Compound & Space group & System & Functional & Density of electronic states g(E) within roughly 0.2 eV on either side of the Fermi level [states/eV per atom] & Spin polarization P close to the Fermi level [%] & Largest single-site spin moment (m$_{max}$) [μ_B] & Elastic strain energy [meV per atom] & Half-trace of the in-plane stress tensor (compression negative) [GPa] \\
\hline
Hf$_4$Ru$_3$Co & Pmmm & (001) in-plane biaxial strain of -1% & PBEsol & 0.528 & 23.14 & 0.601 & 3.550 & -3.542 \\